Calculated properties

With r²SCAN, we obtain for rhombohedral SmBN₂ in R3̄c a crystal density of 6.64 g/cm³ and a formation energy ΔE_cp relative to the most competing phases of -31 meV per atom. Experimentally, it has a density of 6.65 g/cm³ (rhombohedral, X-ray density, XRD).

Calculations on triclinic Tl₄TiS₄ in P1̄ with r2SCAN+rVV10 yield a crystal density of 6.55 g/cm³ and an atomisation energy per atom of 3.78 eV atom⁻¹.

With r²SCAN, we obtain for orthorhombic CsY₁₄Ge₁₂Te₂ in Immm a crystal density of 5.82 g/cm³, a formation energy ΔE_cp relative to the most competing phases of 55 meV per atom, an atomisation energy per atom of 4.80 eV atom⁻¹ and a D(E_F) of 0.49 per eV per atom.

Calculations on monoclinic Rb₂Lu₂Ti₃O₁₀ in P2₁/c with r²SCAN yield a crystal density of 6.18 g/cm³ and an atomisation energy per atom of 6.36 eV atom⁻¹.

Calculations on monoclinic ZrTaSi₂PS in P2₁/m with r²SCAN yield a crystal density of 6.68 g/cm³, a formation energy ΔE_cp relative to the most competing phases of 261 meV per atom, an atomisation energy per atom of 5.65 eV atom⁻¹ and a D(E_F) of 0.27 per eV per atom.

Calculations on monoclinic BaBi₂O₄ in C2/m with r2SCAN+U yield a crystal density of 6.65 g/cm³ and a formation energy ΔE_cp relative to the most competing phases of 41 meV per atom.

With r2SCAN+rVV10, we obtain for rhombohedral PbGd₄Se₃ in R3̄m a crystal density of 8.52 g/cm³, a formation energy ΔE_cp relative to the most competing phases of 35 meV per atom, an atomisation energy per atom of 5.24 eV atom⁻¹ and a D(E_F) of 0.46 per eV per atom.

With r2SCAN+rVV10, we obtain for monoclinic Cd₇I₁₂ in P2/m a crystal density of 5.29 g/cm³, a formation energy ΔE_cp relative to the most competing phases of 26 meV per atom and an atomisation energy per atom of 2.05 eV atom⁻¹.

Calculations on tetragonal Ba₂Os₂Cu₄P₅ in I4/mmm with PBEsol yield a crystal density of 7.65 g/cm³, a formation energy ΔE_cp relative to the most competing phases of 51 meV per atom and a D(E_F) of 0.50 per eV per atom.

Calculations on orthorhombic MgB₂C₂ in Cmce with PBEsol yield a crystal density of 2.45 g/cm³ and a formation energy ΔE_cp relative to the most competing phases of -52 meV per atom.

With r²SCAN, we obtain for hexagonal Li₂La₈Si₆O₂₄(O₂) in P6̄ a crystal density of 4.75 g/cm³, a formation energy ΔE_cp relative to the most competing phases of 49 meV per atom and an atomisation energy per atom of 6.56 eV atom⁻¹.

Calculations on orthorhombic SrLaAgTe₃ in Pnma with r²SCAN yield a crystal density of 5.92 g/cm³, a formation energy ΔE_cp relative to the most competing phases of 4 meV per atom and an atomisation energy per atom of 4.07 eV atom⁻¹.

Calculations on orthorhombic Hg(OH)F in P2₁2₁2₁ with r2SCAN+rVV10 yield a crystal density of 7.93 g/cm³, a formation energy ΔE_cp relative to the most competing phases of -13 meV per atom and an atomisation energy per atom of 2.87 eV atom⁻¹.

With r²SCAN, we obtain for Sc2WC2 in C2/c a crystal density of 7.07 g/cm³, a formation energy ΔE_cp relative to the most competing phases of -37 meV per atom, an atomisation energy per atom of 6.82 eV atom⁻¹ and a D(E_F) of 0.39 per eV per atom.

Calculations on Ti6PoS14 in R-3 with HSE06+D3 yield a crystal density of 3.57 g/cm³ and a formation energy ΔE_cp relative to the most competing phases of 89 meV per atom.

Calculations on cubic MgRh₃B in Pm3̄m with r2SCAN+rVV10 yield a crystal density of 8.53 g/cm³, a formation energy ΔE_cp relative to the most competing phases of 64 meV per atom, an atomisation energy per atom of 5.50 eV atom⁻¹ and a D(E_F) of 0.63 per eV per atom.

With r²SCAN, we obtain for rock-salt TiC a crystal density of 4.91 g/cm³, a formation energy ΔE_cp relative to the most competing phases of -47 meV per atom, an atomisation energy per atom of 7.12 eV atom⁻¹ and a D(E_F) of 0.12 per eV per atom. Measurements on it find a density of 4.9 g/cm³ (fibre) and a cohesive energy of 7.07 eV per atom (sum of elemental cohesive energies and formation heat).

With r2SCAN+rVV10, we obtain for BaHfAs2 in R-3m a crystal density of 7.36 g/cm³, a formation energy ΔE_cp relative to the most competing phases of -30 meV per atom, an atomisation energy per atom of 5.05 eV atom⁻¹ and a D(E_F) of 0.12 per eV per atom.

With r²SCAN, we obtain for rhombohedral In₂Zr₆P₃S₆ in R3̄ a crystal density of 4.69 g/cm³, a formation energy ΔE_cp relative to the most competing phases of 19 meV per atom, an atomisation energy per atom of 5.41 eV atom⁻¹ and a D(E_F) of 0.30 per eV per atom.

With r²SCAN, we obtain for Co7Al11 in R-3m a crystal density of 4.80 g/cm³, a formation energy ΔE_cp relative to the most competing phases of 154 meV per atom, an atomisation energy per atom of 4.35 eV atom⁻¹ and a D(E_F) of 0.64 per eV per atom.

Calculations on orthorhombic IrAsSe in Pca2₁ with r2SCAN+rVV10 yield a crystal density of 10.89 g/cm³, a formation energy ΔE_cp relative to the most competing phases of -143 meV per atom and an atomisation energy per atom of 5.08 eV atom⁻¹. In the lab, IrAsSe (pyrite-type derivative) shows a density of 10.97 g/cm³ (298 K, X-ray density).

Calculations on Hf2Zr2Pb2C3 in P-3m1 with r²SCAN yield a crystal density of 10.50 g/cm³, a formation energy ΔE_cp relative to the most competing phases of 59 meV per atom, an atomisation energy per atom of 6.64 eV atom⁻¹ and a D(E_F) of 0.28 per eV per atom.

Calculations on cubic RaBaGaTaO₆ in F4̄3m with r²SCAN yield a crystal density of 8.81 g/cm³, a formation energy ΔE_cp relative to the most competing phases of 19 meV per atom and an atomisation energy per atom of 6.08 eV atom⁻¹.

With r²SCAN, we obtain for hexagonal WNiP in P6̄2m a crystal density of 12.46 g/cm³, a formation energy ΔE_cp relative to the most competing phases of 54 meV per atom, an atomisation energy per atom of 5.68 eV atom⁻¹ and a D(E_F) of 0.80 per eV per atom.

With r2SCAN+rVV10, we obtain for monoclinic ordered AgAlTe₁.₅S₀.₅ in C2 a crystal density of 5.14 g/cm³, a formation energy ΔE_cp relative to the most competing phases of 37 meV per atom and an atomisation energy per atom of 3.55 eV atom⁻¹.

With r²SCAN, we obtain for tetragonal V₈MnAl in P4/m a crystal density of 5.94 g/cm³, a formation energy ΔE_cp relative to the most competing phases of 66 meV per atom, an atomisation energy per atom of 4.51 eV atom⁻¹ and a D(E_F) of 0.75 per eV per atom.

Calculations on cubic Y₃Ni₄Sn₁₃ in Pm3̄n with r2SCAN+U yield a crystal density of 7.76 g/cm³ and a D(E_F) of 0.48 per eV per atom.

With r²SCAN, we obtain for tetragonal CsPr₃Ru₆Ir₂Si₆As₂ in P4̄m2 a crystal density of 8.02 g/cm³, a formation energy ΔE_cp relative to the most competing phases of 46 meV per atom and a D(E_F) of 0.31 per eV per atom.

With optB86b-vdW, we obtain for orpiment (As₂S₃) in P2₁/c a crystal density of 3.57 g/cm³ and a formation energy ΔE_cp relative to the most competing phases of -28 meV per atom. In experiments on As2S3 (P21/c), the density is 3.46 g/cm³ (orpiment, monoclinic).

With r2SCAN+rVV10, we obtain for orthorhombic LaNbO₄ in Pnma a crystal density of 5.95 g/cm³ and an atomisation energy per atom of 7.17 eV atom⁻¹. In experiments on LaNbO4 (monoclinic, C2/c), the density is 5.906 g/cm³ (powder, X-ray density, XRD unit cell).

With r²SCAN, we obtain for BeScAlO4 in Pnma a crystal density of 3.70 g/cm³, a formation energy ΔE_cp relative to the most competing phases of 143 meV per atom and an atomisation energy per atom of 6.53 eV atom⁻¹.

Calculations on trigonal RbHf₃TiN₅ in P3m1 with r²SCAN yield a crystal density of 9.19 g/cm³, a formation energy ΔE_cp relative to the most competing phases of 93 meV per atom, an atomisation energy per atom of 6.46 eV atom⁻¹ and a D(E_F) of 0.19 per eV per atom.